Formula & System & Functional & Remark & min. Cu-Cu bond distance [Å] & Maximum Cu–Cu bond length [Å] & Length of the Cu-N bond to the adsorbed species [Å] \\
\hline
clean Cu(111) & surface Cu atom (bonded to 9 Cu, and to N of the adsorbate; 0.2 Å above the adsorbate-free surface's top heavy atom; one of 2 alike) beside the adsorbed product of the step SiH3(NiPr2) → SiH3* + NiPr2*, adsorption density 1.14 nm⁻² & r2SCAN+rVV10 & the product may have lower forms & 2.48 & 2.62 & 2.03 \\